AsPSr2Zn (Cmc2_1)
functional: r2SCAN+rVV10
average Bader volume per Sr atom: 19.8 Å^3
average Bader volume per Zn atom: 16.7 Å^3
average Bader volume per As atom: 39.2 Å^3
average Bader volume per P atom: 33.6 Å^3

C15H10ClN3O5 (P-1)
functional: r2SCAN+rVV10
energy separation ΔE to the next valence band: 0.01 eV